Simulation summary

According to RPBE at r²SCAN's lattice, the Si–Ti complex (Si(Al)–Ti(Al)) in w-aluminum nitride (charge state -1, C1 symmetry) has a length of the shortest Si–N bond at the defect center of 1.689 Å.